monoclinic Cs₃BAs₂ [No. 15]
functional: DFT-r2SCAN
mean distance from B to its 2 nearest neighbours: 1.872 Å